Simulation summary

Task: estimate the DFT-HSE06 result for Zn8S5Se2Te (P3m1, trigonal) (-1.5% (0001) biaxial strain).
Answer: calculated E_g^dir 1.070 eV and median of the optical transition energies 6.803 eV

Q: What does GW (G₀W₀@HSE06) give for BiN2F5 (Immm)?
A: The calculated E_g^dir is 7.423 eV.

In experiments on MoSe2 (2H, P63/mmc) at ambient pressure, the smallest direct gap is 1.69 eV (single crystal, 77 K, A exciton series limit, E perpendicular to c, exciton absorption series).
Task: estimate the DSH result for molybdenum diselenide (MoSe2) (P-6m2, hexagonal) (external pressure of 2 GPa).
Answer: calculated E_g^dir 1.867 eV and median of the optical transition energies 4.267 eV

Task: estimate the DFT-HSE06 result for AgPbSeF (P4/nmm, tetragonal).
Answer: calculated E_g^dir 2.421 eV